First-principles data

formula  space group  method  remark  enthalpy of formation [eV per atom]
MgSc2B6  P6/mmm  mBEEF  doubtful: it includes the strain energy of another functional's geometry  -0.6
ZrSiSe4  I41/a  PET-OMat-S (machine-learned potential)  -  -0.7